According to r2SCAN, BiPtAlO$_{6}$ (space group P$\bar{3}$1c) has an electron occupation of the 6s subshell per bismuth atom of 1.2, a band center ε_6s − E$_{F}$ of occupied Bi states of -9.89 eV, an electron occupation of the 6p subshell per bismuth atom of 1.1, a band center ε_6p − E$_{F}$ of occupied Bi states of -5.36 eV, an electron occupation of the 5d subshell per platinum atom of 7.5 and a band center ε_5d − E$_{F}$ of occupied Pt states of -4.14 eV. At the r2SCAN level, Ti$_{2}$Cr (space group I4/mmm) shows a magnitude of e²qQ/h at the Cr site of 1.30 MHz and a highest Cr NQR frequency of 0.651 MHz.